Computed values

We ran B3LYP-D4/C-PCM on intermediate 2 of the aqueous GaCl₂(H₂O)-SbH₂ + HBr reaction (Ga-Sb bond breaking, cluster model of GaSb) (3 further explicit waters, etchant at 1 mol/L, its parts already together, a path on which the metal first binds the new group; at this point: with the bond whole and a new group other than water on the metal) and found that its Ga-Sb bond distance (bond to the leaving group) is 2.658 Å, its internuclear separation R(Ga–Br) of the new bond is 2.366 Å and its ∠(new ligand–central atom–leaving group) is 110 °.
When intermediate 2 of the aqueous Ga(OH)₂(H₂O)-SbH₂ + HF reaction (Ga-Sb bond breaking, cluster model of GaSb) (3 further explicit waters, etchant at 1 mol/L, a path on which the metal first binds the new group; at this point: with the bond broken and a new group other than water on the metal) is calculated with B3LYP-D4/C-PCM, the Ga-Sb bond distance (bond to the leaving group) is 4.223 Å, the internuclear separation R(Ga–F) of the new bond is 1.800 Å and the ∠(new ligand–central atom–leaving group) is 88 °.
We ran B3LYP-D4/C-PCM on the third transition state in the aqueous oxidation of the Ga-Sb bond of GaCl2(H2O)-SbH2 (a cluster model of GaSb) by Br2 (3 further explicit waters, etchant at 1 mol/L, multistep oxidation; at this point: Ga-Sb breaks) and found that its Ga-Sb bond distance (bond to the leaving group) is 3.097 Å and its modulus of the imaginary frequency ωi is 75 1/cm.
We ran B3LYP-D4/C-PCM on the intermediate in the aqueous oxidation of the Ga-Sb bond of GaCl2(H2O)-SbH2 (a cluster model of GaSb) by H2O2 (3 further explicit waters, etchant at 1 mol/L, multistep oxidation; at this point: with the bond whole and no new group other than water on the metal after the oxidant has split) and found that its Ga-Sb bond distance (bond to the leaving group) is 2.707 Å.